First-principles data

According to rev-vdW-DF2, a single H atom bound to the Ru(10-15) slab already carrying 2.4 C2H5C5H4 fragments per nm² (slab area 1.69 × 10⁻¹⁴ cm² per cell) (remark: this method missed its lab check on clean surfaces) has an E_f [reference species: H2(g)] of -0.52 eV.